PET-MAD-S 1.6 (machine-learned potential) gives Cs5HBr4 (space group I4/m) an elastic stiffness constant C44 of 2.68 GPa, a highest zone-center phonon frequency of the computed cell of 431.8 cm^-1, a ν_H of 0.287, a polycrystalline longitudinal sound velocity of 2.262 km s⁻¹, a polycrystalline transverse sound velocity of 1.237 km s⁻¹ and a Debye temperature (elastic) of 114.6 K.